DFT results

## cubic MnAl10 (Fd-3m), (111)-oriented surface, outermost layer 3 Al, subsurface MnAl3 and, on the other side, outermost layer 3 Al, subsurface 3 Al and 6 Al
r2SCAN results
mean E_surf: 0.90 J m⁻²
tensile surface stress averaged over both faces and all in-plane directions: 2.3 N/m

## Sc4InN3 (P63/mmc), (0001) surface, ending in In over Sc and, on the other side, ending in Sc over N
r2SCAN results
mean E_surf: 1.73 J m⁻²
tensile surface stress averaged over both faces and all in-plane directions: 2.0 N/m

## BaPt5 (P6/mmm), (10-10) surface, ending in BaPt over Pt and, on the other side, ending in Pt over 2 Pt
r2SCAN results
mean E_surf: 1.46 J m⁻²
tensile surface stress averaged over both faces and all in-plane directions: 1.3 N/m

## tetragonal Y2Pt3CuSi4 (P-4m2), (001)-oriented surface, outermost layer Pt, subsurface 2 Si and, on the other side, outermost layer Y, subsurface Si
r2SCAN results
mean E_surf: 1.82 J m⁻²
tensile surface stress averaged over both faces and all in-plane directions: 1.4 N/m

## YRu2Zn20 (Fd-3m), (110) surface, ending in 4.5 Zn (out of 5 Zn) over 2 Zn and, on the other side, ending in 0.5 Zn (out of 5 Zn) over YRuZn5, 5 Zn and 2 Zn
r2SCAN results
mean E_surf: 1.40 J m⁻²
tensile surface stress averaged over both faces and all in-plane directions: 1.0 N/m

## monoclinic Pb2ZrTiO6 (Cm), (010)-oriented surface, outermost layer half a layer of O, subsurface Pb2ZrTiO2
r2SCAN results
mean E_surf: 1.13 J m⁻²
height of occupied surface states above the valence-band maximum (VBM): 0.24 eV
tensile surface stress averaged over both faces and all in-plane directions: 1.5 N/m

## cubic CuCr2Se4 (Fd-3m), (100)-oriented surface, outermost layer Cr2Se4, subsurface Cu and, on the other side, outermost layer Cu, subsurface Cr2Se4
r2SCAN results
mean E_surf: 0.66 J m⁻²
tensile surface stress averaged over both faces and all in-plane directions: 0.3 N/m

## monoclinic Ti8S3 (C2/m), (20-1)-oriented surface, outermost layer TiS, subsurface Ti and, on the other side, outermost layer S, subsurface TiS
r2SCAN results
mean E_surf: 1.60 J m⁻²
tensile surface stress averaged over both faces and all in-plane directions: 1.3 N/m

## tetragonal Sr4Ca5 (I4/mmm), (100)-oriented surface, outermost layer Sr2Ca, subsurface 2 Ca and, on the other side, outermost layer 2 Ca, subsurface Sr
r2SCAN results
mean E_surf: 0.49 J m⁻²
tensile surface stress averaged over both faces and all in-plane directions: 0.2 N/m

## rhombohedral K2SrNb6Cl18 (R-3), (10-11)-oriented surface, outermost layer Cl, subsurface Sr and, on the other side, outermost layer Cl, subsurface 2 Cl
r2SCAN results
mean E_surf: 0.23 J m⁻²
tensile surface stress averaged over both faces and all in-plane directions: 0.0 N/m

## rhombohedral Ba2ZnTeO6 (R-3m), (0001)-oriented surface, outermost layer half a layer of Zn, subsurface Ba and, on the other side, outermost layer half a layer of Zn, subsurface BaO3
r2SCAN results
mean E_surf: 1.16 J m⁻²
height of occupied surface states above the valence-band maximum (VBM): 0.29 eV
E_CBM − ESS (lowest unoccupied surface state): 1.86 eV
tensile surface stress averaged over both faces and all in-plane directions: 0.0 N/m

## tetragonal ErCu4Al8 (I4/mmm), (101)-oriented surface, outermost layer Al, subsurface Cu2Al2 and, on the other side, outermost layer Al, subsurface ErCu2Al2
r2SCAN results
mean E_surf: 1.26 J m⁻²
tensile surface stress averaged over both faces and all in-plane directions: 1.9 N/m

## tetragonal TaNb3Ru4 (P4/mmm), (001)-oriented surface, outermost layer half a layer of Ru, subsurface Nb and, on the other side, outermost layer half a layer of Ru, subsurface Nb, Ru and Ta
r2SCAN results
mean E_surf: 2.61 J m⁻²
tensile surface stress averaged over both faces and all in-plane directions: 1.1 N/m

## CdInSbS (R3m), (10-11) surface, ending in Cd over Sb and, on the other side, ending in S over In
r²SCAN+rVV10 results
mean E_surf: 0.62 J m⁻²
tensile surface stress averaged over both faces and all in-plane directions: -0.4 N/m

## orthorhombic Ti2GeSi (Amm2), (001)-oriented surface, outermost layer Ti, subsurface Ge and, on the other side, outermost layer Ti, subsurface Si
r2SCAN results
mean E_surf: 1.70 J m⁻²
tensile surface stress averaged over both faces and all in-plane directions: 0.0 N/m

## rhombohedral TiTaC2 (R-3m), (10-11)-oriented surface, outermost layer C, subsurface Ta and, on the other side, outermost layer Ti, subsurface C
r2SCAN results
mean E_surf: 3.50 J m⁻²
tensile surface stress averaged over both faces and all in-plane directions: 0.6 N/m

## tetragonal SrCu2Ge2 (I4/mmm), (101)-oriented surface, outermost layer Sr, subsurface Cu and, on the other side, outermost layer Cu, subsurface Ge
r2SCAN results
mean E_surf: 1.13 J m⁻²
tensile surface stress averaged over both faces and all in-plane directions: 0.7 N/m

## rhombohedral Sc2N (R-3m), (0001)-oriented surface, outermost layer Sc, subsurface N
r2SCAN results
mean E_surf: 1.34 J m⁻²
tensile surface stress averaged over both faces and all in-plane directions: 0.2 N/m

## CrSn3Se6 (R3), (0001) surface, ending in Sn over 3 Se
r²SCAN+rVV10 results
mean E_surf: 0.26 J m⁻²
tensile surface stress averaged over both faces and all in-plane directions: 1.3 N/m

## Eu3Pd4As4 (Pmmm), (010) surface, ending in EuPd3As2 over Eu2PdAs2 and, on the other side, ending in Eu2PdAs2 over EuPd3As2
r2SCAN results
mean E_surf: 1.23 J m⁻²
tensile surface stress averaged over both faces and all in-plane directions: 0.5 N/m

## orthorhombic Cu2MgSiSe2S2 (Fmm2), (112)-oriented surface, outermost layer MgSiSeS, subsurface Cu2SeS and, on the other side, outermost layer Cu2SeS, subsurface MgSiSeS
r2SCAN results
mean E_surf: 0.55 J m⁻²
height of occupied surface states above the valence-band maximum (VBM): 0.24 eV
E_CBM − ESS (lowest unoccupied surface state): 0.77 eV
tensile surface stress averaged over both faces and all in-plane directions: 0.5 N/m

## cubic U4Tc7Si6 (Im-3m), (110)-oriented surface, outermost layer 2 Tc, subsurface 2 Si and, on the other side, outermost layer U2TcSi2, subsurface 2 Tc
r2SCAN results
mean E_surf: 2.14 J m⁻²
tensile surface stress averaged over both faces and all in-plane directions: 1.3 N/m

## tetragonal Sc5Ag4In (P4/mmm), (001)-oriented surface, outermost layer Sc, subsurface Ag, Sc, Ag, Sc and Ag and, on the other side, outermost layer In, subsurface Sc
r2SCAN results
mean E_surf: 1.42 J m⁻²
tensile surface stress averaged over both faces and all in-plane directions: 0.9 N/m

## IrO3 (P6322), (10-11) surface, ending in O over O, O and Ir and, on the other side, ending in O over O and Ir
r2SCAN results
mean E_surf: 1.25 J m⁻²
tensile surface stress averaged over both faces and all in-plane directions: 0.5 N/m

## tetragonal BaGe2P2 (P42mc), (101)-oriented surface, outermost layer 2 Ge, subsurface Ge and BaP2 and, on the other side, outermost layer Ba2Ge, subsurface BaP4
r2SCAN results
mean E_surf: 0.71 J m⁻²
E_CBM − ESS (lowest unoccupied surface state): 0.46 eV
tensile surface stress averaged over both faces and all in-plane directions: 0.3 N/m

## rhombohedral HgSbAs (R3m), (0001)-oriented surface, outermost layer Hg, subsurface Sb and, on the other side, outermost layer As, subsurface Sb
r²SCAN+rVV10 results
mean E_surf: 0.23 J m⁻²
tensile surface stress averaged over both faces and all in-plane directions: 0.6 N/m

## tetragonal SrAu4Al8Si (P4mm), (103)-oriented surface, outermost layer half a layer of Al, subsurface Al, Al and Si and, on the other side, outermost layer half a layer of Al, subsurface Al and Au
r2SCAN results
mean E_surf: 1.14 J m⁻²
tensile surface stress averaged over both faces and all in-plane directions: 0.1 N/m

## YZr4O9 (P1), (203) surface, ending in Zr2O4 over YZrO3 and, on the other side, ending in ZrO over O
r2SCAN results
mean E_surf: 1.36 J m⁻²
tensile surface stress averaged over both faces and all in-plane directions: 1.0 N/m

## orthorhombic Sr2GaSi3 (Pmm2), (001)-oriented surface, outermost layer half a layer of Sr, subsurface Ga and, on the other side, outermost layer half a layer of Sr, subsurface Si, Si, Sr and Si
r2SCAN results
mean E_surf: 0.77 J m⁻²
tensile surface stress averaged over both faces and all in-plane directions: 0.9 N/m

## hexagonal Ta2Se3S (P-6m2), (0001)-oriented surface, outermost layer Se, subsurface Ta, Se, Se, Ta, Se and S and, on the other side, outermost layer Se, subsurface Ta, Se and S
r²SCAN+rVV10 results
mean E_surf: 0.20 J m⁻²
cleavage energy: 24.5 meV/Å²
tensile surface stress averaged over both faces and all in-plane directions: -0.1 N/m

## tetragonal ScZrIn2 (P4/mmm), (100)-oriented surface, outermost layer 2 In, subsurface ScZr and, on the other side, outermost layer ScZr, subsurface 2 In
r2SCAN results
mean E_surf: 1.49 J m⁻²
tensile surface stress averaged over both faces and all in-plane directions: 0.6 N/m

## NbCoB2 (Pnma), (100) surface, ending in 1.5 Co (out of 2 Co) over Nb and, on the other side, ending in 0.5 Co (out of 2 Co) over Nb, B, B, B, B, Nb, 2 Co and Nb
r2SCAN results
mean E_surf: 3.25 J m⁻²
tensile surface stress averaged over both faces and all in-plane directions: 2.8 N/m